We ran hybrid DFT (HSE06) on an orthorhombic MgLa2O4(110) slab (Cmce, No. 64) (5.0-Å-thick slab) and found that its average nearest-neighbor distance is 2.093 Å, its film thickness (nucleus to nucleus) is 4.265 Å and its separation of the closest pair of atoms is 1.947 Å.

We ran vdW-DF2 on Nb at the Sc position (NbSc) (site 1 of 3) in hexagonal Sc7P3 (P63mc, No. 186) (on 1 of 28 sublattice sites) (remark: doubtful: it includes the strain energy of another functional's geometry) and found that its substitutional energy is 0.28 eV.

When Sn at the Sb position (SnSb) (site 4 of 6) in a sheet of Sb2SSeTe (on 1 of 18 sublattice sites) is calculated with DFT (r2SCAN) (remark: doubtful: the cells may differ in a second way, such as a distortion that only some of them made, so their differences needn't come from the stated change), the lattice parameter a is 4.123 Å, the unit-cell parameter b is 21.39 Å, the thickness between the outermost atoms is 7.371 Å, the average nearest-neighbor distance at the 6-coordinate dopant site is 2.983 Å and the ΔA_atom/A_atom is 2.149 %.

When Co at the Pt position (CoPt) in tetragonal Mg2LaPt2 (I4/mmm, No. 139) (on 1 of 10 sublattice sites) is calculated with DFT (PBEsol), the substitutional energy is 2.40 eV.

We ran DFT (r2SCAN) on La6Pt4NiAuIn6 (P-62m) and found that its E_form is -0.98 eV per atom.

When TaPd2Cu (P4/mmm) is calculated with DFT (PBEsol), the atomic volume is 14.4 Å3/atom.

We ran WC on rhombohedral ordered InGaS1.5Se1.5 (R3, No. 146) (remark: doubtful: it includes the strain energy of another functional's geometry) and found that its E_form is -0.52 eV per atom.

When a free-standing 2D crystal of monoclinic ordered HfS0.5Se1.5 (P2/m, No. 10) (2 ML) is calculated with rVV10, the CBM depth below vacuum is 5.19 eV.

We ran r2SCAN+D3(BJ) on a neutral vacant Al site (VAl) (site 3 of 6) in rhombohedral GaAl6P6As (R3m, No. 160) (42-site supercell, all Δμ = 0 relative to the elemental phases) and found that its defect formation enthalpy ΔHf is 5.49 eV.

We ran hybrid DFT (HSE06) on a neutral interstitial H atom (H_i) in rhombohedral Ca3La2 (R-3m, No. 166) (35-atom supercell) and found that its density of electronic states g(E) within roughly 0.4 eV on either side of the Fermi level is 0.995 states/eV per atom.

When a tetragonal B2CS(110) slab (I-42d, No. 122) (8.8-Å-thick slab) is calculated with hybrid DFT (HSE06), the CBM depth below vacuum is 3.93 eV.

When tetragonal Pb2VO4 (I4/mmm, No. 139) is calculated with DFT (r2SCAN), the lattice parameter a is 3.800 Å, the c lattice constant is 13.11 Å, the calculated density is 9.286 g/cc, the average nearest-neighbor distance is 2.122 Å and the average distance from Pb to its 9 nearest neighbors is 2.698 Å.